r2SCAN with semicore states predicts that a Ga atom (bonded to 4 O at 1.80 to 1.90 Å) (the higher in coupling of 2 such) in amorphous oxide of Ga and Zn in the atomic ratio 1:2 (pristine structure from quench run 5) (remark: such values missed their lab check; a learned potential made the glass) has a quadrupole coupling C_Q of ⁷¹Ga of -11.7 MHz.